Calculations on a defect pair of Al-site Si and Al-site Si (Si_Al–Si_Al) in zinc-blende AlAs (F-43m) (lowest formation energy configuration for each q) with hybrid DFT (HSE06) (remark: the pair may not be bound; not checked against measurements) yield a change in formation energy at a hydrostatic volume change of -1.5% (charge +2, Fermi level at the valence band top) of -53 meV, a change in formation energy at a hydrostatic volume change of +1.5% (charge +2, Fermi level at the valence band top) of 53 meV, a change in formation energy at -2% biaxial strain in the (001) plane in the most favourable orientation (charge +2, Fermi level at the valence band top) of 68 meV, a change in formation energy at +2% biaxial strain in the (001) plane in the most favourable orientation (charge +2, Fermi level at the valence band top) of 325 meV, a change in formation energy at -1% strain under uniaxial stress along [110] in the most favourable orientation (charge +2, Fermi level at the valence band top) of 102 meV and a change in formation energy at +1% strain under uniaxial stress along [110] in the most favourable orientation (charge +2, Fermi level at the valence band top) of 79 meV.
With hybrid DFT (HSE06), we obtain for a defect pair of B-site Be and N-site O (Be_B–O_N) in zinc-blende BN (lowest formation energy configuration for each q) (remark: not checked against measurements) a change in formation energy at a hydrostatic volume change of -1.5% (charge 0) of 85 meV, a change in formation energy at a hydrostatic volume change of +1.5% (charge 0) of -86 meV, a change in formation energy at -2% biaxial strain in the (001) plane in the most favourable orientation (charge 0) of 160 meV, a change in formation energy at +2% biaxial strain in the (001) plane in the most favourable orientation (charge 0) of -194 meV, a change in formation energy at -1% strain under uniaxial stress along [110] in the most favourable orientation (charge 0) of 38 meV and a change in formation energy at +1% strain under uniaxial stress along [110] in the most favourable orientation (charge 0) of -52 meV.
With hybrid DFT (HSE06), we obtain for a defect pair of O-site C and Hf-site La (C_O–La_Hf) in HfO₂ (Pca2₁) (lowest formation energy configuration for each q) (remark: the supercell may bias an open shell's anisotropy; not checked against measurements) a change in formation energy at a hydrostatic volume change of -1.5% (charge 0) of 359 meV, a change in formation energy at a hydrostatic volume change of +1.5% (charge 0) of -349 meV, a change in formation energy at -2% biaxial strain in the (001) plane (charge 0) of 504 meV and a change in formation energy at -1% strain under uniaxial stress along [100] (charge 0) of 138 meV.
Calculations on a defect pair of Te at a substitutional site and a single vacancy (Te_Si–V_Si) in diamond cubic Si (lowest formation energy configuration for each q) with hybrid DFT (HSE06) yield a change in formation energy at a hydrostatic volume change of -1.5% (charge -1, Fermi level at the valence band top) of -93 meV, a change in formation energy at a hydrostatic volume change of +1.5% (charge -1, Fermi level at the valence band top) of 69 meV, a change in formation energy at -2% biaxial strain in the (001) plane in the most favourable orientation (charge -1, Fermi level at the valence band top) of -417 meV, a change in formation energy at +2% biaxial strain in the (001) plane in the most favourable orientation (charge -1, Fermi level at the valence band top) of -176 meV, a change in formation energy at -1% strain under uniaxial stress along [110] in the most favourable orientation (charge -1, Fermi level at the valence band top) of -189 meV and a change in formation energy at +1% strain under uniaxial stress along [110] in the most favourable orientation (charge -1, Fermi level at the valence band top) of -50 meV.
Calculations on S on N's site next to Zn on Al's site in wurtzite AlN (P63mc) (in its lowest form at each charge) with hybrid DFT (HSE06) (remark: not checked against measurements) yield a change in formation energy at a hydrostatic volume change of -1.5% (charge +1, Fermi level at the valence band top) of 305 meV, a change in formation energy at a hydrostatic volume change of +1.5% (charge +1, Fermi level at the valence band top) of -300 meV, a change in formation energy at -2% biaxial strain in the (001) plane (charge +1, Fermi level at the valence band top) of 541 meV, a change in formation energy at +2% biaxial strain in the (001) plane (charge +1, Fermi level at the valence band top) of -514 meV, a change in formation energy at -1% strain under uniaxial stress along [100] in the most favourable orientation (charge +1, Fermi level at the valence band top) of 83 meV and a change in formation energy at +1% strain under uniaxial stress along [100] in the most favourable orientation (charge +1, Fermi level at the valence band top) of -103 meV.
Calculations on Cu on Ga's site next to N on As's site in zinc-blende GaAs (F-43m) (in its lowest form at each charge) with hybrid DFT (HSE06) yield a change in formation energy at a hydrostatic volume change of -1.5% (charge -1, Fermi level at the valence band top) of -236 meV, a change in formation energy at a hydrostatic volume change of +1.5% (charge -1, Fermi level at the valence band top) of 222 meV, a change in formation energy at -2% biaxial strain in the (001) plane in the most favourable orientation (charge -1, Fermi level at the valence band top) of -527 meV, a change in formation energy at +2% biaxial strain in the (001) plane in the most favourable orientation (charge -1, Fermi level at the valence band top) of 128 meV, a change in formation energy at -1% strain under uniaxial stress along [110] in the most favourable orientation (charge -1, Fermi level at the valence band top) of -204 meV and a change in formation energy at +1% strain under uniaxial stress along [110] in the most favourable orientation (charge -1, Fermi level at the valence band top) of 24 meV.
With hybrid DFT (HSE06), we obtain for a defect pair of O-site F and O-site N (F_O–N_O) in ZrSiO₄ (I4₁/amd) (lowest formation energy configuration for each q) (remark: the supercell may bias an open shell's anisotropy; not checked against measurements) a change in formation energy at a hydrostatic volume change of -1.5% (charge +1, Fermi level at the valence band top) of 83 meV, a change in formation energy at a hydrostatic volume change of +1.5% (charge +1, Fermi level at the valence band top) of -82 meV, a change in formation energy at -2% biaxial strain in the (001) plane (charge +1, Fermi level at the valence band top) of 144 meV, a change in formation energy at +2% biaxial strain in the (001) plane (charge +1, Fermi level at the valence band top) of -112 meV, a change in formation energy at -1% strain under uniaxial stress along [100] in the most favourable orientation (charge +1, Fermi level at the valence band top) of -26 meV and a change in formation energy at +1% strain under uniaxial stress along [100] in the most favourable orientation (charge +1, Fermi level at the valence band top) of -90 meV.
With hybrid DFT (HSE06), we obtain for a defect pair of Hf-site Ga and Hf-site W (Ga_Hf–W_Hf) in HfZrO₄ (Pc) (ordered phase of the alloy, minimum-energy defect configuration at each q) (remark: the supercell may bias an open shell's anisotropy; not checked against measurements) a change in formation energy at a hydrostatic volume change of -1.5% (charge 0) of -114 meV, a change in formation energy at a hydrostatic volume change of +1.5% (charge 0) of 94 meV, a change in formation energy at -2% biaxial strain in the (001) plane (charge 0) of -232 meV, a change in formation energy at -1% strain under uniaxial stress along [100] (charge 0) of -3 meV and a change in formation energy at +1% strain under uniaxial stress along [100] (charge 0) of -15 meV.
Calculations on a defect pair of Si-site B and Si-site vanadium in 4H-SiC (lowest formation energy configuration for each q) with hybrid DFT (HSE06) (remark: the pair may not be bound; not checked against measurements) yield a change in formation energy at a hydrostatic volume change of -1.5% (charge -2, Fermi level at the valence band top) of -1 meV, a change in formation energy at a hydrostatic volume change of +1.5% (charge -2, Fermi level at the valence band top) of -3 meV, a change in formation energy at -2% biaxial strain in the (001) plane (charge -2, Fermi level at the valence band top) of -136 meV, a change in formation energy at +2% biaxial strain in the (001) plane (charge -2, Fermi level at the valence band top) of -288 meV, a change in formation energy at -1% strain under uniaxial stress along [100] in the most favourable orientation (charge -2, Fermi level at the valence band top) of -128 meV and a change in formation energy at +1% strain under uniaxial stress along [100] in the most favourable orientation (charge -2, Fermi level at the valence band top) of -92 meV.
With hybrid DFT (HSE06), we obtain for a defect pair of Sc-site Zr and interstitial H (Zr_Sc–Hᵢ) in bixbyite Sc₂O₃ (lowest formation energy configuration for each q) (remark: the pair may not be bound; not checked against measurements) a change in formation energy at a hydrostatic volume change of -1.5% (charge -2, Fermi level at the valence band top) of 174 meV, a change in formation energy at a hydrostatic volume change of +1.5% (charge -2, Fermi level at the valence band top) of -173 meV, a change in formation energy at -2% biaxial strain in the (001) plane in the most favourable orientation (charge -2, Fermi level at the valence band top) of 147 meV, a change in formation energy at +2% biaxial strain in the (001) plane in the most favourable orientation (charge -2, Fermi level at the valence band top) of -426 meV, a change in formation energy at -1% strain under uniaxial stress along [110] in the most favourable orientation (charge -2, Fermi level at the valence band top) of -5 meV and a change in formation energy at +1% strain under uniaxial stress along [110] in the most favourable orientation (charge -2, Fermi level at the valence band top) of -105 meV.
Calculations on Cl on O's site next to Zr on Al's site in alpha-Al2O3 (R-3c) (in its lowest form at each charge) with hybrid DFT (HSE06) (remark: the supercell may bias an open shell's anisotropy; not checked against measurements) yield a change in formation energy at a hydrostatic volume change of -1.5% (charge +1, Fermi level at the valence band top) of 543 meV, a change in formation energy at a hydrostatic volume change of +1.5% (charge +1, Fermi level at the valence band top) of -530 meV, a change in formation energy at -2% biaxial strain in the (001) plane (charge +1, Fermi level at the valence band top) of 1326 meV, a change in formation energy at +2% biaxial strain in the (001) plane (charge +1, Fermi level at the valence band top) of -1063 meV, a change in formation energy at -1% strain under uniaxial stress along [100] in the most favourable orientation (charge +1, Fermi level at the valence band top) of 210 meV and a change in formation energy at +1% strain under uniaxial stress along [100] in the most favourable orientation (charge +1, Fermi level at the valence band top) of -216 meV.
With hybrid DFT (HSE06), we obtain for a defect pair of Mg-site Ga and Mg-site Ga (Ga_Mg–Ga_Mg) in B1 MgO (lowest formation energy configuration for each q) (remark: not checked against measurements) a change in formation energy at a hydrostatic volume change of -1.5% (charge 0) of 198 meV, a change in formation energy at a hydrostatic volume change of +1.5% (charge 0) of -192 meV, a change in formation energy at -2% biaxial strain in the (001) plane in the most favourable orientation (charge 0) of 364 meV, a change in formation energy at +2% biaxial strain in the (001) plane in the most favourable orientation (charge 0) of -346 meV, a change in formation energy at -1% strain under uniaxial stress along [110] in the most favourable orientation (charge 0) of 62 meV and a change in formation energy at +1% strain under uniaxial stress along [110] in the most favourable orientation (charge 0) of -104 meV.